compound & symmetry & functional & formation energy [eV per atom] \\
\hline
LiCaCuSi$_{2}$ (lithium calcium copper silicide) & I$\bar{4}$m2 & DFT (r2SCAN) & -0.38 \\
BaNaO$_{6}$Si$_{2}$ & Fm$\bar{3}$m & DFT (r2SCAN) & -2.37 \\
CsTlO$_{2}$ (cesium thallium oxide) & C2/m & DFT (r2SCAN) & -0.96 \\
C$_{4}$N$_{4}$RuSr$_{3}$ & P1 & r2SCAN+rVV10 & -0.59 \\
LaNi$_{2}$Si$_{2}$ (lanthanum nickel silicide) & I4/mmm & DFT (r2SCAN) & -0.78 \\
B$_{2}$BeO$_{8}$Sn$_{4}$ & P$\bar{4}$ & DFT (r2SCAN) & -1.86 \\
D022 Al$_{3}$Hf & - & r2SCAN+rVV10 & -0.42 \\
Cu2GaAlS4 & I-4 & DFT (r2SCAN) & -0.84 \\
intermetallic MgCu$_{2}$Al & Fm$\bar{3}$m & DFT-PBEsol & -0.17 \\
Ba$_{2}$GeP$_{2}$ & P2$_{1}$/c & r2SCAN+rVV10 & -1.07 \\
SrRh$_{2}$B$_{2}$ (strontium rhodium boride) & I4/mmm & DFT-PBE & -0.53 \\
GeSi & P$\bar{6}$m2 & DFT (r2SCAN) & 0.02 \\